| formula | theory | remark | AF thermal conductivity at room temperature [W/(m K)] | thermal diffusivity at room temperature [mm²/s] |
|---|---|---|---|---|
| aluminum hafnium lanthanum oxynitride glass (Hf/(Al+Hf+La) = 0.29, La/(Al+Hf+La) = 0.15, N/(N+O) = 0.13) | r2SCAN+rVV10 | a learned potential made the glass; this method failed its lab check; its conductivities tend to be low | 0.826 | 0.350 |
| La0.85Al0.15O1.5 glass | r2SCAN+rVV10 | a learned potential made the glass; this method failed its lab check; its conductivities tend to be low | 0.708 | 0.342 |